Simulation summary

[RPBE] Co grain-boundary diffusion in fcc Rh along the Σ5 (210)[001] symmetric tilt boundary (remark: the same calculation in r2SCAN missed its lab check): ΔE for moving the solute from its most stable bulk Rh site to the segregation site (negative = downhill) = -0.21 eV